Task: estimate the PBE0-D3(BJ) result for gaseous GeCl3(O2CH).
Answer: distance from the central Ge to the ligand Cl atom 2.109 Å, shortest center-to-ligand Ge-O distance 1.795 Å, max. Ge-O bond length (central atom to ligand) 2.874 Å, IAO partial charge of the central Ge atom 1.19 e and Q_Bader of the central Ge 2.12 e

Task: estimate the LAK on r2SCAN geometries result for an In atom (with a share of the trapped electrons; neighbours O at 2.16, 2.18, 2.18, 2.27 and 2.30 Å; nearest metal In at 3.08 Å; 2.84 Å from the defect) at interstitial H (charge -1; as a hydroxyl; nearest metals In at 2.7 Å, In at 2.8 Å, In at 2.8 Å, In at 2.8 Å and In at 2.9 Å) in amorphous ternary oxide containing indium and zinc in a mole ratio of 5 to 1 (remark: such values missed their lab check, which had only other elements; a learned potential made the glass; metals trap two of the electrons, and in HSE06 such forms are almost never as stable as charge +1; includes a lasting rearrangement of the glass).
Answer: C_Q (e²qQ/h) of ¹¹⁵In 129 MHz and asymmetry ηQ of the quadrupole coupling tensor 0.78

Task: estimate the r2SCAN on r2SCAN+rVV10 geometries result for one Xe atom in P2O5-SiO2 glass with an atomic ratio Si:P of 8:1 (model composition Si32P4O74) (at one cell's lowest site, centred 3.25 Å from the nearest atom of the undisturbed glass, closest contact Xe to O 3.32 Å) (remark: not checked against measurements; the glass is a bond-switching model).
Answer: insertion energy (from the gas phase, negative when bound) 0.00 eV

Q: What does rev-vdW-DF2 with HSE06 band edges give for tungsten incorporated on the cadmium sublattice (W_Cd) in wurtzite CdSe in No. 186 (with the pure elements as reservoirs) (remark: not checked against measurements)?
A: The midgap formation energy is 2.98 eV and the lowest-formation-energy charge state at midgap is 2 e.

Task: estimate the LDA result for monoclinic (P21/c) ZrO2 with Nd on 6.25% of the cation sites and compensating vacancies on 1.56% of the O sites (stress-free, one quasi-random Zr30Nd2O63 cell).
Answer: direction-averaged clamped-strain static permittivity 19.7, lowest principal static dielectric constant at constant strain 16.3, median principal value of the static relative permittivity tensor, constant strain 20.6 and largest principal static dielectric constant at fixed strain 22.3

Q: What does CCSD(T)//ωB97X-D3(BJ) give for the gas-phase dissociative ionization e⁻ + SiH3(SMe) → SiH3 + SMe⁺ + 2 e⁻ (remark: not checked against measurements)?
A: The thermochemical threshold at 0 K is 12.78 eV.

Q: What does transition-state theory on optB88-vdW//r2SCAN+rVV10 give for HfCl4 adsorbed on a full inhibitor layer of acetic acid (bound by AcOH + OH* → C2H3O2* + H2O; 3.4 per nm²) on amorphous SiO2 film surface with an areal OH density of 4.1/nm² (1.45 nm² cell) (remark: not checked against measurements; one patch of a glass that a learned potential made; the slab has a lower form; with estimated vibrations)?
A: The Arrhenius desorption activation energy of the intact molecule at 250 °C is 1.36 eV, the base-10 logarithm of the rate constant for desorption of the intact molecule in s⁻¹ at 150 °C is 1.6, the base-10 logarithm of the rate constant for desorption of the intact molecule in s⁻¹ at 250 °C is 4.7 and the base-10 logarithm of the rate constant for desorption of the intact molecule in s⁻¹ at 350 °C is 6.8.

Task: estimate the r2SCAN-D4//ωB97X-D3(BJ) result for gaseous LuMe3 (name: trimethyllutetium) (remark: not checked against measurements).
Answer: first vertical ionization energy 8.05 eV, ionization energy (adiabatic) 7.70 eV, vertical electron affinity (VEA) 0.71 eV, adiabatic electron affinity 0.85 eV and vertical detachment energy (VDE) of the anion 0.88 eV

Q: What does r2SCAN on HSE06 geometries give for a single vacancy next to a lithium interstitial (V_Si–Li_i) in Si (charge +1, spin 1, about Cs symmetry, nucleus: Si with 4 Si at 2.35 to 2.36 Å, 3.65 Å from the atom with the most spin, mean of 2 alike)?
A: The local spin population from Voronoi analysis is 0.032 electrons.

Task: estimate the r2SCAN result for an oxygen-site vacancy next to a hydrogen interstitial (V_O–H_i) in InGaZnO4 in No. 10 (Ga and Zn ordered in rows, charge +1, Cs symmetry, local vibrational mode: the highest of 3, mainly a stretch of Ga-H).
Answer: harmonic frequency 1172 cm-1, ω_harm (84-site cell, 1 k-point) 1156 cm-1 and ω_harm (defect H → D) 846 cm-1

Q: What does PBEsol ΔSCF on r2SCAN+rVV10 geometries give for a surface Al atom (bonded to 6 Ni and 4 Al, and to C of the adsorbate; 0.1 Å below the adsorbate-free surface's top heavy atom; one of 2 alike) beside intact adsorbed C2H2 on bare NiAl (110) substrate (coverage 1.08 per nm²) (remark: its lab check passed, but had no case like this)?
A: The ΔEB(Al 2p3/2) relative to the substrate line is -0.07 eV.

Task: estimate the ωB97M-V//PBE0-D3(BJ) result for the gas-phase reaction P(OH)2 → P(OH) + OH (remark: not checked against measurements).
Answer: DH_298 (bond dissociation enthalpy) 404.5 kJ mol⁻¹, reaction free energy at 298 K and 1 bar 365 kJ mol⁻¹, reaction free energy at 500 K and 1 bar 337 kJ mol⁻¹ and reaction free energy at 700 K and 1 bar 311 kJ mol⁻¹

Q: What does CCSD(T)//ωB97X-D3(BJ) give for the electron-induced loss of a singly charged oxygen cation from gas-phase RuOBr leaving neutral RuBr and 2 free electrons (remark: not checked against measurements; a large triples correction; a ground state's spin is unsure)?
A: The thermochemical threshold at 0 K is 18.25 eV.

Task: estimate the HSE06 result for TaN(001)/a-HfO2/TaN(001) stack with an interstitial O (1.9 Å from the electrode's outer plane at interface 2, 8.0×10¹³ per cm²) (remark: one site in one model; includes a wider rearrangement of the stack; not checked against measurements).
Answer: E^f at EF of the metal electrode, vs. O2 molecules -4.14 eV

Q: What does rev-vdW-DF2//r2SCAN+rVV10 give for the reaction O-H* + BCl3 → O-BCl2* + HCl (first ligand exchange) on hydroxylated monoclinic ZrO2(-111), with 4.5 bridging OH per nm² (1.33 nm² cell) (remark: not checked against measurements)?
A: The E_ads of the unreacted molecule (negative = bound) is -2.06 eV and the reaction energy for the lowest-energy site found, between separated reactants and separated products is -2.12 eV.

Q: What does r2SCAN give for a fluorine interstitial next to a fluorine interstitial (F_i–F_i) in 4H-SiC in No. 186 (4H polytype, charge 0, C1 symmetry, atom: the defect's F nearest to Si, with 3 Si and 1 F as neighbours)?
A: The Einstein frequency along the stiffest axis (all other atoms fixed) is 525 cm-1, the single-atom vibrational frequency along the axis of intermediate stiffness with all other atoms frozen is 442 cm-1 and the Einstein-oscillator wavenumber ν̃_E for one atom vibrating along its axis of smallest force constant in an otherwise rigid lattice is 396 cm-1.

Task: estimate the HSE06 on r2SCAN+rVV10 geometries result for h-BN-like AlN with 4.17% Cr substitution on the cation sublattice, layers constrained to be planar (stress-free, one quasi-random Al46Cr2N48 cell) (remark: not checked against measurements).
Answer: ΔEv relative to wurtzite (anion alignment) -0.35 eV and conduction band minimum relative to that of the wurtzite phase, anion-aligned -0.09 eV

Task: estimate the HSE06 result for interstitial H near the interface of nitrided SiO2 on 4H-SiC(11-20) (1.5 Å into the amorphous SiO2 from interface 2, bonded to 1 N at charge +1, bonded to 1 Si at charge -1) (remark: one site in one model; one charge is only metastable; the defect moves or rebonds away from this site; its depth differs with its charge; this method missed its lab check).
Answer: trap energy ET − EV for the +1/0 transition, with EV of 4H-SiC 3.54 eV, +1/0 charge-transition level with respect to the 4H-SiC CBM, positive below it -0.40 eV, E(+1/0) − EV, with EV of amorphous SiO2 6.13 eV and energy from the +1/0 transition level up to the amorphous SiO2 CBM 1.34 eV

Q: What does PBE0-D3(BJ)//ωB97X-D3(BJ) give for the gas-phase dissociative electron attachment e⁻ + SiF3(Me-amd) → SiF3⁻ + Me-amd (Me-amd: N,N'-dimethylacetamidinato) (remark: not checked against measurements)?
A: The thermochemical threshold at 0 K is 2.28 eV.

Task: estimate the optB88-vdW//rev-vdW-DF2 result for C-N bond scission in adsorbed CN to give C* + N* on Al/Ir-terminated IrAl(110) (remark: the same calculation in rev-vdW-DF2 missed its lab check).
Answer: barrier height from the adsorbed reactant to the transition state 2.52 eV

Q: What does rev-vdW-DF2 give for the reaction SiCl2CH2CHCH2* → SiClCH2CHCH2* + Cl* on Si-terminated NiSi2(111) (remark: this method missed its lab check)?
A: The barrier height from the adsorbed reactant to the transition state is 0.67 eV.

Task: estimate the LC-ωPBE-D3(BJ)/SMD//B3LYP-D4 result for the wet-etch step in which aqueous HF2⁻ and NH4⁺ together break the Si-O bond of the SiO2 model Si(OH)F2-OSi(OH)3 (3 further explicit waters, etchant at 1 mol/L, its parts already together, associative path) (remark: this method missed its lab check).
Answer: ΔG‡ of TS4 (Si–O bond scission) measured from the separated reactants at 25 °C 13.2 kJ mol⁻¹ and ΔG of the product complex vs. separated reactants (25 °C) -10.7 kJ mol⁻¹

Task: estimate the r2SCAN result for an O atom (bonded to 2 Ga and 1 Zn; to 1 In, 2 Ga and 1 Zn without the defect; 2.36 Å from the defect) at an O vacancy holding two H (charge 0; as two H on metals; the missing O was bonded to 2 In, 1 Ga and 1 Zn; nearest metals In at 1.6 Å, Ga at 1.8 Å, Zn at 2.7 Å, In at 3.3 Å and Ga at 3.8 Å) in amorphous In-Ga-Zn oxide (In:Ga:Zn = 1:3:2) (remark: not checked against measurements; a learned potential made the glass; the structure isn't a minimum in HSE06; includes a lasting rearrangement of the glass; with the core hole its sign may differ).
Answer: initial-state ΔBE(O 1s) vs. the O mean in the defect-free film 0.26 eV and O 1s BE shift (initial state only, same atom, defective minus pristine) -0.37 eV

Q: What does r2SCAN give for an O atom (bonded to 4 In; 3.61 Å from the defect) at interstitial H (charge -1; as a hydroxyl; nearest metals Zn at 2.7 Å, In at 2.8 Å, In at 2.8 Å, In at 2.8 Å and Zn at 2.9 Å) in amorphous In-Ga-Zn oxide (In:Ga:Zn = 5:1:3) (remark: such values missed their lab check; a learned potential made the glass; it may ionize in a larger cell; metals trap two of the electrons, and in HSE06 such forms are almost never as stable as charge +1; includes a lasting rearrangement of the glass)?
A: The oxygen-17 quadrupolar coupling C_Q is 1.90 MHz and the asymmetry ηQ of the quadrupole coupling tensor is 0.53.